First-principles data

| Formula | Symmetry | System | Theory | Density of states within about 0.4 eV of the Fermi energy [states/eV per atom] |
|---|---|---|---|---|
| La2Rh4AlGe3 | P-4m2 | neutral Rh vacancy (site 1 of 3), 30-atom cell | r2SCAN+D3(BJ)-ATM+SOC | 0.592 |
| enargite-type Cu₃SbS₄ | - | Cu-site Zn (site 1 of 2), 1 in 12 | hybrid DFT (HSE06) | 0.180 |